Simulation summary

| Crystal | Case | Theory | Remark | Result |
|---|---|---|---|---|
| atomic F adsorbed on clean Co(0001) | surface coverage 1.19 /nm² | r2SCAN+rVV10 | - | net Bader charge on the adsorbate -0.72 e; work function change on adsorption 0.10 eV; magnitude of the adsorbate's Hirshfeld spin moment 0.11 μB |
| NH3 adsorbed on Ru(0001) precovered with 2.0 CH2CHCHCH2 per nm² | 1.02 nm² cell | rev-vdW-DF2 | - | net Bader charge on the adsorbate 0.10 e; work function change on adsorption -0.49 eV; highest harmonic wavenumber of the adsorbate 3420 cm-1 |
| SiMe3Cl adsorbed on amorphous SiO2 with 4.1 F per nm² | coverage 0.69 per nm², intact | r2SCAN+rVV10 | one small patch, and a learned potential made the glass; the surface is metastable, as it has a lower form | net Bader charge on the adsorbate 0.03 e; vacuum level shift on adsorption -0.37 eV |
| HfCp2Cl2 adsorbed on amorphous Al2O3 with 7.2 OH per nm² | molecular adsorption, coverage 0.90 nm⁻² | r2SCAN+rVV10 | one small patch, and a learned potential made the glass; the surface is metastable, as it has a lower form | net Bader charge on the adsorbate -0.02 e; vacuum level shift on adsorption -0.20 eV |
| Ti(OMe)4 adsorbed on bare TiN(100) | molecular adsorption, coverage 0.86 nm⁻² | r2SCAN+rVV10 | - | net Bader charge on the adsorbate -0.74 e; work function change on adsorption -0.40 eV |
| MgCp2 adsorbed on bare bixbyite Y2O3(111) | molecular adsorption, coverage 0.52 nm⁻² | r2SCAN+rVV10 | partly dissociated, with a bond stretched by over 18% | net Bader charge on the adsorbate 0.00 e; vacuum level shift on adsorption 0.28 eV |
| NH2 adsorbed on Si/Ti-terminated C54-TiSi2(131) (axes a < b < c) | - | rev-vdW-DF2 | - | net Bader charge on the adsorbate -0.72 e; work function change on adsorption (one adsorbate per 1.11 nm²) -0.37 eV; highest harmonic wavenumber of the adsorbate 3415 cm-1 |
| CHOH adsorbed on Cl-precovered Rh(111) with 6.0 Cl atoms per nm² | supercell area of 1.01 nm² | rev-vdW-DF2 | - | net Bader charge on the adsorbate 0.17 e; work function change on adsorption -0.09 eV; highest harmonic wavenumber of the adsorbate 3331 cm-1 |